First-principles data

Calculations on trigonal calcium magnesium nitride (CaMg2N2) (P-3m1, trigonal) (-2.25% uniaxial strain along [0001]) with DFT-PBEsol yield a volume of 12.8 Å³/atom.
With PET-OMat-S (machine-learned potential), we obtain for tetragonal AlN2Ti (I41/amd, tetragonal) a volume of 9.1 Å³/atom.
Calculations on triclinic Ge4PbSi4Sn3 (P1, triclinic) with DFT-r2SCAN yield a volume of 25.8 Å³/atom.
Calculations on hexagonal KPbSb (P63mc, hexagonal) with DFT-r2SCAN yield a volume of 38.3 Å³/atom.